Calculated properties

At the r2SCAN+rVV10 level, the reaction O-H* + Mo(NMe2)4 → O-Mo(NMe2)3* + HNMe2 (Mo(NMe2)4 = tetrakis(dimethylamido)molybdenum) on a-SiO2 (4.1 OH/nm²) (1.45 nm² of surface per supercell) (remark: not checked against measurements; a structure isn't fully relaxed; one patch of a glass that a learned potential made; the slab has a lower form) shows a ΔE, separated reactants → adsorbed products of -1.78 eV and a desorption energy E_des of the gas-phase product of 0.58 eV. At the optB88-vdW//r2SCAN+rVV10 level, the reaction HfCl4 → HfCl3* + Cl* at a full inhibitor layer of (dimethylamino)trimethylsilane (bound by SiMe3(NMe2) → SiC5H14N* + ½ H2; 2.0 per nm²) on clean Cu(100) surface (1.01 nm² of surface per supercell) (remark: not checked against measurements; the inhibitors move aside, over an unknown barrier) shows a ΔE, separated reactants → adsorbed products of -0.85 eV. At the rev-vdW-DF2 level, the reaction CC(CF3)O* → CF3CO* + C* on Ru(0001) (remark: not checked against measurements) shows an energy change of the surface reaction, each species adsorbed on its own of -0.09 eV. At the r2SCAN+rVV10//rev-vdW-DF2 level, the reaction Ti(N(CH3)2)3* → Ti(N(CH3)2)2* + N(CH3)2* on Si-terminated C54-TiSi2(111) (remark: this method puts whole depositions too far uphill) shows an energy change of the surface reaction, each species adsorbed on its own of -0.27 eV. According to RPBE//rev-vdW-DF2, the reaction Hf(N(CH3)2)2(NH3)* → Hf(N(CH3)2)(NH3)* + N(CH3)2* on Hf/N-terminated HfN(100) (remark: this method puts whole depositions too far uphill; the program warned about an electronic state) has an energy change of the surface reaction, each species adsorbed on its own of 0.73 eV. According to optB88-vdW//rev-vdW-DF2, the reaction Al(C2H5)2* + IrF6* → Al(C2H5)2F* + IrF5* on the Al/Ir-terminated IrAl(110) surface (remark: this method puts whole depositions too far uphill; the surface itself rearranges) has an energy change of the surface reaction, each species adsorbed on its own of -3.01 eV. According to PBE0-D3(BJ) on r2SCAN+rVV10 geometries, the reaction Si-O + HCl → Si-Cl + H-O of one molecule with one Si-O bond in carbon-bridged OSG (SiCOH) with bridging CH2:O = 1:3 (model Si32C16O48H32) (one representative site, d(Si–O) = 1.62 Å, ∠Si–O–Si = 144°, attacked Si bound to 4 O, leaving O to 2 Si) (remark: the same calculation in r2SCAN+rVV10 missed its lab check on reaction energies; the glass is a bond-switching model; the attacked bond doesn't fully break) has a ΔE_rxn (vs. free molecule + empty glass, negative = favourable) of 0.80 eV. According to rev-vdW-DF2//r2SCAN+rVV10, the reaction O-H* + MoO2Cl2 → O-MoO2Cl* + HCl at a full inhibitor layer of 1,2,4-triazole (bound by triazole + OH* → C2H2N3* + H2O; 2.7 per nm²) on a-Al2O3 (7.2 OH/nm²) (1.11 nm² of surface per supercell) (remark: not checked against measurements; one patch of a glass that a learned potential made; the slab has a lower form) has a ΔE, separated reactants → adsorbed products of -0.41 eV and a ΔEr for non-interacting reactants going to non-interacting products of -0.02 eV. According to r2SCAN on r2SCAN+rVV10 geometries, the reaction Si-H + HCl → Si-Cl + H2 of one molecule with one Si-H bond in hydrogenated amorphous silicon carbonitride (SiCN:H) with 39% H (modelled as Si36N22C28H54) (lowest found in a search over such bonds) (remark: the same calculation in r2SCAN+rVV10 missed its lab check on reaction energies; the glass is a bond-switching model) has a reaction energy E_rxn (w.r.t. the isolated molecule and bare glass, by-product outgassed, negative if downhill) of -1.05 eV. According to rev-vdW-DF2, the reaction Ir(CH2CHCH2)(CO)* → Ir(CH2CHCH2)* + CO* on Si-terminated IrSi(011) (axes b < a < c) (remark: this method puts whole depositions too far uphill) has an energy change of the surface reaction, each species adsorbed on its own of 0.21 eV. At the rev-vdW-DF2 level, the Al(CH3)2Cl2* + Ti(CH3)Cl2* ⟶ Ti(CH3)2Cl2* + Al(CH3)Cl2* step at the Al-terminated γ-TiAl (110) slab (remark: this method puts whole depositions too far uphill) shows an energy change of the surface reaction, each species adsorbed on its own of -0.59 eV. At the r2SCAN+rVV10 level, the reaction SiMe3Cl → SiC3H9* + Cl* (SiMe3Cl = chlorotrimethylsilane) on clean W(110) surface (1.13 nm² of surface per supercell) (remark: not checked against measurements) shows an annealed-surface reaction energy, separated reactants to adsorbed products of -2.56 eV.